| Crystal | System | Method | Remark | Result |
|---|---|---|---|---|
| the reaction Rh(C2H4)2(Cp)* + O* → Rh(C2H4)2* + cyclo[CH(O)CHCHCHCH]* on Rh(111) precovered with 5.1 O per nm² | 1.57 nm² cell | harmonic transition-state theory on r²SCAN+rVV10//rev-vdW-DF2 | the same calculation in rev-vdW-DF2 missed its lab check on clean surfaces' barriers; only an estimate, as no saddle converged; the slab's lower magnetic state isn't used; may be too fast, as any rise to the separated fragments isn't counted | log10 of the forward rate constant in s⁻¹ at 200 °C, per site at unit coverages 0.2; log10 of the forward rate constant in s⁻¹ at 300 °C, per site at unit coverages 2.5; log10 of the forward rate constant in s⁻¹ at 400 °C, per site at unit coverages 4.1 |
| Ru(cyclo[CCHCHCHCHCH])(chd)* dissociation on Ru(0001) (forming Ru(chd)* + cyclo[CCHCHCHCHCH]*) | chd: 1,3-cyclohexadiene | harmonic transition-state theory on rev-vdW-DF2 | this method missed its lab check on barriers; an adsorbate's ring lies on the surface, and has nearly left its metal | log10 of the forward rate constant in s⁻¹ at 200 °C 7.6; log10 of the forward rate constant in s⁻¹ at 300 °C 8.5; log10 of the forward rate constant in s⁻¹ at 400 °C 9.2 |